First-principles data

compound; space group; functional; remark; energy of mixing from K2TeO3 and Na2TeO3 in the P-3 structure [meV/atom]
NaKTeO3; P3, #143; r²SCAN; doubtful: the cell and its end members may not have kept one structure; 24.07